Calculated properties

r²SCAN gives the Mg-Ni-Pt compound Mg2NiPt9 in P4/mmm a log moment slope with log volume of 2.12 and a hydrostatic bulk modulus of 218 GPa. r²SCAN gives the Hf-Co-Rh compound Hf2CoRh in P4/mmm a log moment slope with log volume of 1.12 and a hydrostatic bulk modulus of 169 GPa.